the hafnium molybdenum nitride HfMoN2 [P-6m2, #187] was studied in PBEsol, where its elastic Debye temperature θD equals 613.1 K.
Within PBE, fcc elemental iron [Fm-3m, #225] (remark: not the ground state) is found to have an elastic Debye temperature θD of 597.2 K. In experiments on Fe (α (bcc), Im-3m), the Debye temperature is 470 K (ferromagnetic).
ordered Sn0.5Ge2.5N4 [Pm, #6] was studied in PET-MAD-S 1.6 (machine-learned potential), where its elastic Debye temperature θD equals 502.9 K.
Within SevenNet-0+D3(BJ) (machine-learned potential), cubic perovskite yttrium monoaluminate is found to have an elastic Debye temperature θD of 707.1 K.
Within PBEsol, the yttrium gallium nitride YGa4N5 [C2/m, #12] is found to have an elastic Debye temperature θD of 578.3 K.
Within r²SCAN, WRu2Co intermetallic [P4/mmm, #123] is found to have an elastic Debye temperature θD of 487.9 K.
fcc cobalt metal was studied in PBEsol, where its elastic Debye temperature θD equals 529.1 K. In experiments on Co (Fm-3m), the Debye temperature is 410 K (cubic).
Within PET-MAD-S 1.6 (machine-learned potential), ordered AlP0.5As0.5 [C2, #5] is found to have an elastic Debye temperature θD of 446.6 K.
Na2HCl [R-3m, #166] was studied in PBEsol, where its elastic Debye temperature θD equals 344.6 K.
GeSi11 [Cm] was studied in Tersoff (force field), where its elastic Debye temperature θD equals 546.5 K.
the thallium molybdenum oxide Tl2MoO6 [P-31m, #162] was studied in PBEsol, where its elastic Debye temperature θD equals 363.5 K.
WNb3 [P4/mmm] (on the lattice of WMo3) was studied in PBEsol, where its elastic Debye temperature θD equals 307.8 K.
Within PET-OMAD-S (machine-learned potential), In4Al2N5P [Cm, #8] is found to have an elastic Debye temperature θD of 417.6 K.
Within PET-OMat-S (machine-learned potential), ordered Ga0.5Al0.5As0.5Sb0.5 [Pmm2, #25] is found to have an elastic Debye temperature θD of 297.1 K.
ordered Hg0.25Mg0.75S0.5Se0.5 [Cmm2, #35] was studied in AM05, where its elastic Debye temperature θD equals 217.0 K.
Within PBEsol, HfZn2Ge [P4/mmm] is found to have an elastic Debye temperature θD of 323.0 K.
Within CHGNet 0.3.0 (machine-learned potential), the nickel zinc oxide NiZnO2 [P1, #1] (remark: doubtful: it relaxed to a cell whose proportions differ from the given one's by over 8%) is found to have an elastic Debye temperature θD of 305.3 K.
Within r²SCAN, L12-ordered CoNi3 is found to have an elastic Debye temperature θD of 426.0 K.
Ge3Si11 [R3m, #160] was studied in PBEsol, where its elastic Debye temperature θD equals 535.2 K.
Within LDA, ordered Na0.5Li0.5Br [P4/mmm, #123] is found to have an elastic Debye temperature θD of 258.7 K.
Ga6P3AsSb2 [Pm] was studied in SevenNet-0 (machine-learned potential), where its elastic Debye temperature θD equals 249.6 K.
the scandium aluminum arsenide ScAlAs2 [P3m1, #156] was studied in LDA, where its elastic Debye temperature θD equals 225.3 K.
Within r²SCAN, ordered Si0.5Sn0.5 [Imm2, #44] is found to have an elastic Debye temperature θD of 329.3 K.
Within PBEsol, tetragonal zirconium(II) hydride is found to have an elastic Debye temperature θD of 388.7 K.
Within r²SCAN, VCr2Sn intermetallic [Fm-3m, #225] (remark: doubtful) is found to have an elastic Debye temperature θD of 461.3 K.
GaAlAsBi [I212121, #24] (fixed GaAlAsSb cell) was studied in PBEsol, where its elastic Debye temperature θD equals 253.6 K.
Within GFN1-xTB (tight binding), the zirconium tungsten sulfide ZrWS4 [Pc, #7] is found to have an elastic Debye temperature θD of 286.0 K.
Within r²SCAN, ordered Mg0.5Zn0.5GeO3 [R3, #146] (fixed MgZnSn2O6 cell) is found to have an elastic Debye temperature θD of 398.2 K.
Within GFN1-xTB (tight binding), gallium monoarsenide [P63/mmc, #194] is found to have an elastic Debye temperature θD of 207.9 K. Experimentally, GaAs (F-43m) has a Debye temperature of 344 K (0 K).
Within MACE-MPA-0 (machine-learned potential), Sn3Ge5C2 [Imm2] is found to have an elastic Debye temperature θD of 229.1 K.
Within LDA, zinc silicon nitride [R3m, #160] is found to have an elastic Debye temperature θD of 684.4 K.
SnSiO4 [P2] was studied in PBE, where its elastic Debye temperature θD equals 287.8 K.